First-principles data

| formula | symmetry | method | magnetic moment per atom [μB per atom] |
|---|---|---|---|
| LiBaN | P42/mmc | r2SCAN | 0.00 |
| monoclinic KNaZnP2O7 | P2_1/c, #14 | r2SCAN | 0.00 |